Computed values

methylated amorphous SiO2 (a model of SiOCH), with 2.8 Si-CH3 and 1.4 OH per nm², reaction O-H* + SiH(NMe2)3 → O-SiH(NMe2)2* + HNMe2 (SiH(NMe2)3 = tris(dimethylamino)silane), 1.45 nm² cell, gas at 10 Pa by transition-state theory on HSE06-D3(BJ)//r2SCAN+rVV10 (remark: r2SCAN+rVV10 missed its lab check on sticking probabilities; a higher saddle may lie on the way; one patch of a glass that a learned potential made; the slab may have a lower form) -> log10(r_net / s⁻¹) per site at 150 °C, competing reactions neglected -0.1, log10(r_net / s⁻¹) per site at 250 °C, competing reactions neglected -0.7, log10(r_net / s⁻¹) per site at 350 °C, competing reactions neglected -1.1, log10(r_net / s⁻¹) per site at 450 °C, competing reactions neglected -1.4
amorphous Si3N4 with 4.3 NH2 and 4.3 NH per nm², reaction [C2H4S2]H* + HfCl4 → [C2H4S2]HfCl3* + HCl at a full inhibitor layer of 1,2-ethanedithiol (bound by ethanedithiol + NH2* → C2H5S2* + NH3; 3.4 per nm²), less one molecule per cell,, 1.16 nm² cell, gas at 10 Pa by transition-state theory on r2SCAN+rVV10 (remark: not checked against measurements; a lower path may exist; its edge-sharing tetrahedra may be unusually reactive; one patch of a glass that a learned potential made; the reference layer relaxed to a lower form; the slab has a lower form; with estimated vibrations) -> log10(r_net / s⁻¹) per site at 150 °C, competing reactions neglected -3.9, log10(r_net / s⁻¹) per site at 250 °C, competing reactions neglected -2.7, log10(r_net / s⁻¹) per site at 350 °C, competing reactions neglected -2.3